Calculated properties

According to r²SCAN, Co substituting for C in SiC2N4 [Pn-3m] (1 in 16) has a cell spin magnetic moment of 1 μB and a highest spin moment of any atom of 0.882 μB.
At the PBEsol level, Ta substituting for Cu in 2H-copper aluminum oxide [P6<sub>3</sub>/mmc] (12.5% Ta doping) (remark: doubtful: the moment doesn't fit the electron count, so bands are partly filled on this k-mesh) shows a cell spin magnetic moment of 1.84 μB and a highest spin moment of any atom of 0.485 μB.
According to PBEsol, O substituting for N in HgCoC4N4Se4 [P1] (1 in 8) has a cell spin magnetic moment of 5 μB and a highest spin moment of any atom of 2.195 μB.
At the rVV10 level, Cl substituting for O (2-fold site) in KN2O2SF5 [P21/m] (1 in 8) shows a cell spin magnetic moment of 1 μB and a highest spin moment of any atom of 0.320 μB.
At the optB88-vdW level, Sb substituting for Ta (site 2 of 2) in Ta3CrSe8 [P-6m2] (1 in 9) (remark: not the ground state; doubtful) shows a cell spin magnetic moment of 6.747 μB.
At the r²SCAN level, a Pu dopant on a U site in alpha-UH2O4 (substituted fraction x = 1/8) shows a cell spin magnetic moment of 2 μB and a highest spin moment of any atom of 2.260 μB.
At the PBEsol+SOC level, the neutral S vacancy in sodium sulfite [P-3] (36 atoms per supercell) shows a cell spin magnetic moment of 3.999 μB, a highest spin moment of any atom of 1.027 μB and a maximum absolute m<sub>orb</sub> over all atomic sites of 0.002 μB.
According to HLE16, Au substituting for Ge in GeClBr [Pmn2<sub>1</sub>] (1 of 8 replaced) (remark: doubtful) has a cell spin magnetic moment of 0.003 μB and a highest spin moment of any atom of 0.000 μB.